SevenNet-0+D3(BJ) (machine-learned potential) predicts that Mg2GeO4 (P-3m1) has a C44 of 60.85 GPa, a frequency of the highest optical mode at Γ in the computed cell of 768.2 cm-1, a νH of 0.273, a polycrystalline longitudinal sound velocity of 7.049 km s⁻¹, an aggregate shear-wave velocity VS of 3.939 km s⁻¹ and a Debye temperature ΘD from the average sound velocity of 585.7 K. When Mg2GeO4 (olivine structure, Pnma) is measured, the longitudinal speed of sound is 7.4 km/s (polycrystal, bulk density 4.028 g/cm3) and the transverse speed of sound is 4.4 km/s (polycrystal, bulk density 4.028 g/cm3).
r²SCAN predicts that Sb substituting for Pd (site 2 of 3) in vysotskite (PdS) (P42/m) (12.5% Sb) has a computed electronic gap between occupied and empty levels of 0.000 eV.